Simulation summary

With DFT (r2SCAN), we obtain for rhombohedral Sn6Si3Ge (No. 160) a highest zone-centre vibration of the computed cell of 360.7 cm⁻¹ and an energy of mixing from Sn3Ge2 and Sn3Si2 in the R3m structure of 5.616 meV/atom.

Calculations on rhombohedral GeSb2Se4 (No. 166) (-1.5% uniaxial strain along [0001]) with hybrid DFT (HSE06) yield a computed smallest direct gap of 0.320 eV.

Calculations on orthorhombic intermetallic LuMg5Pd3Zn3 (No. 44) with vdW-DF-cx yield a density of states within about 0.4 eV of the Fermi level of 0.376 states/eV per atom.

With hybrid DFT (HSE06), we obtain for cubic La3YO (lanthanum yttrium oxide) (No. 221) (at 1 GPa) a computed band gap of 0.00 eV.

With DFT (PBEsol), we obtain for orthorhombic Li2SnO3 (lithium tin oxide) (No. 65) a mean electronic relative permittivity of 3.720 and a long-wavelength refractive index (mean over directions) of 1.929.

With optB88-vdW, we obtain for hexagonal NbTaRuC (niobium tantalum ruthenium carbide) (No. 187) a computed band gap of 0.00 eV.

Calculations on trigonal Zr3SSe5 (No. 156) (at 2 GPa) with PET-OMAD-S+D3(BJ) (machine-learned potential) yield a lowest optical phonon at the zone centre (negative if imaginary) of 38.08 cm⁻¹.

With DFT (r2SCAN), we obtain for orthorhombic Al4P2AsSb (No. 38) a longest distance from P to its first shell of neighbours of 2.444 Å.

With DFT (r2SCAN), we obtain for monoclinic intermetallic V2Al3 (No. 12) (+2% uniaxial strain along [001]) a longest distance from V to its first shell of neighbours of 2.763 Å and a mean transverse strain of -0.540 %.

Calculations on rhombohedral SiSTe (No. 166) (-0.75% biaxial strain in the (0001) plane) with HSE06+D3(BJ) yield a computed band gap of 0.00 eV.

With DFT (PBEsol), we obtain for tetragonal intermetallic Al4NiZn3 (No. 123) a volume of 14.5 Å³/atom.

With DFT (r2SCAN), we obtain for NiCu6Zn (P4/mmm) a resistivity from phonons at 300 K (in the basal plane) of 4.290 μΩ cm, a resistivity from phonons at 300 K (along c) of 3.655 μΩ cm, an electron-phonon coupling constant λ of 0.147 and an electrons' mean free path at 300 K of 23.47 nm.

Calculations on orthorhombic Cs2PdSe2 (cesium palladium selenide) (No. 71) with DFT (r2SCAN) (remark: without LO-TO splitting) yield a highest zone-center phonon frequency of 226 cm-1.

With SevenNet-l3i5 (machine-learned potential), we obtain for monoclinic Au2Ga2Te3Se (No. 5) (-1.2% biaxial strain in the (001) plane) a volume of 29.9 Å³/atom.

Calculations on tetragonal La2Ru2GeSi (No. 99) with hybrid DFT (HSE06) yield a computed band gap of 0.00 eV.

With DFT (PBEsol), we obtain for orthorhombic Na2AgAuF8 (sodium silver gold fluoride) (No. 69) (remark: doubtful) a static dielectric constant of 5.5.